First-principles data

CoSn4 (Ccce), (010) surface, 17.2 Å film / r2SCAN (remark: doubtful: this method may have relaxed the cell to another structure than the given one) / electronic density of states near the Fermi level (within about 0.2 eV): 0.519 states/eV per atom
AgAuCl₄ (silver tetrachloroaurate), Hg substituting for Ag in a sheet, 1 out of 6 / GAM / work function: 5.98 eV
3R-copper aluminum oxide, Rh substituting for Al, 1 out of 7 / PBEsol / energy of substitution: 5.78 eV
InAu₇Ge₂ (I4/mmm, no. 139) / HSE06 (remark: doubtful: it includes the strain energy of another functional's geometry) / E_form: 0.03 eV atom⁻¹
MgPd7As2Te2 (I4/mmm), Ge substituting for As, 1 in 4 / optB88-vdW (remark: doubtful: it includes the strain energy of another functional's geometry) / energy of substitution: 0.04 eV
SnSbTe₃ (P2₁/m, no. 11) / optPBE-vdW / electronic density of states near the Fermi level (within about 0.2 eV): 0.482 states/eV per atom
MnCo₃Ga₄ (P4/mmm, no. 123) / r2SCAN / magnetic moment: 0.57 μB/atom
Ti₄Co₃Ni (Amm2, no. 38) / HSEsol (remark: doubtful: it includes the strain energy of another functional's geometry) / mixing energy relative to TiCo and TiNi in the Cmcm structure: 33.72 meV/atom
Ba₂SrReO₆ (I4/m, no. 87) / PBEsol / magnetic moment: 0.04 μB/atom
ordered Cd₀.₄Hg₀.₂Zn₀.₄S (Cm, no. 8) / HSE06 / closest atom–atom distance: 2.347 Å
Bi₂OS₂ (Cmme, no. 67), As substituting for S (4-fold site), 1 out of 12 / r2SCAN+D3(BJ) (remark: doubtful) / net spin magnetization integrated over the cell: 0.345 μ_B / maximum local spin moment: 0.112 μ_B
Sc₂Pt₃Sn (P3̄m1, no. 164), (101̄0) slab, 11.9 Å thick film / vdW-DF3-opt2 (remark: doubtful: it includes the strain energy of another functional's geometry) / surface energy σ: 1.37 J m⁻²
Ba₃CaAu (Pm3̄m, no. 221), neutral Ba self-interstitial, 35 atoms per supercell / PBEsol (remark: doubtful: a label or description may not fit the structure that was computed) / electronic density of states near the Fermi level (within about 0.4 eV): 1.302 states/eV per atom
MoZr₂N₃ (P2₁/m, no. 11) / PBEsol / bulk elastic modulus: 288 GPa
LaMnSbO₆ (P312, no. 149), neutral O self-interstitial, 27 atoms per supercell / TASK / net spin magnetization integrated over the cell: 9 μ_B / maximum local spin moment: 3.070 μ_B
MgInBi (Pnma), (001) surface, 12.8 Å film / WC (remark: doubtful) / work function: 3.93 eV
BaPbAl₄O₈ (Pm, no. 6) / rMGGAC / calculated band gap E_g: 4.85 eV
Ti3Mo3Ge2Si (P31m), neutral Mo vacancy, 27-atom cell / r2SCAN / displacement d_max of the most displaced host atom: 0.256 Å
MnAu₅Cu₂ (Pbam, no. 55), neutral Mn vacancy, 32-atom simulation cell, with respect to the elemental phases / PBEsol / formation enthalpy: 0.63 eV
CsCl-type iron monoaluminide / PBEsol+DMFT / max. long-lived d moment (PM state): 0.559 μ_B / largest unscreened (instantaneous) d-shell local moment: 1.722 μ_B
NbW2 (P-3m1) / MS-B86bl / electronic density of states near the Fermi level (within about 0.2 eV): 0.428 states/eV per atom
AuCu4 (Immm), (010) surface, 7.1 Å film / LDA / electronic density of states near the Fermi level (within about 0.2 eV): 0.307 states/eV per atom
Ir₅Ge₇ (I4mm, no. 107), neutral Ir-on-Ge antisite (5-fold site), 36-atom host supercell, Ge-rich regime / rev-vdW-DF2 (remark: doubtful: it includes the strain energy of another functional's geometry) / formation enthalpy: 3.48 eV
Rh₇Sn (Fm3̄m, no. 225), Si substituting for Sn, 1 out of 4 / r2SCAN+SOC / electronic density of states near the Fermi level (within about 0.4 eV): 1.030 states/eV per atom
Pd₇Au₂ (P3̄1m, no. 162) / r2SCAN / a: 4.841 Å / c-axis length: 6.871 Å
ordered Cd₀.₆Zn₀.₄Se₀.₈Te₀.₂ (R3m, no. 160), neutral Zn vacancy (next to 3 Se and 1 Te), 40 atoms per supercell / r2SCAN (remark: doubtful) / calculated widest gap in the density of states around E_F: 0.861 eV
Sr2CaIr (Pnma), (010) surface, 4.8 Å film / HSE06 (remark: doubtful: it includes the strain energy of another functional's geometry) / surface energy σ: 0.46 J m⁻²
CrIr₂Rh (Ama2, no. 40), (100) slab, 8.5 Å thick film / MS-B86bl / magnetic moment: 0.41 μB/atom
PbSnSSe (P2₁/m, no. 11), (010) slab, 6.3 Å thick film / HSE12s / ionization potential: 4.71 eV
Ir₄P₃N₅ (P1, no. 1) / N12 / E_form: 0.10 eV atom⁻¹
InAuNiSn (C2/m, no. 12), (010) slab, 4.1 Å thick film / r2SCAN+rVV10 / electronic density of states near the Fermi level (within about 0.2 eV): 0.491 states/eV per atom
Mg₂RhAu (P4/mmm, no. 123), (110) slab, 11.4 Å thick film / HISS+SOC (remark: doubtful: it includes the strain energy of another functional's geometry) / surface energy σ: 1.31 J m⁻²